Simulation summary

When CoSiV (Pnma, No. 62) (+3.6% shear strain between [100] and [010]) is calculated with EV93, the density of electronic states g(E) within roughly 0.4 eV on either side of the Fermi level is 0.717 states/eV per atom. When GaIn₃PdSr (Cm, No. 8) (-1.5% uniaxial strain along [010], other dimensions held) is calculated with DFT-HSE06, the density of electronic states g(E) within roughly 0.4 eV on either side of the Fermi level is 0.328 states/eV per atom, the ΔE vs. the undeformed cell is 1.818 meV per atom and the axial stress under uniaxial loading (tensile positive) is -1.636 GPa.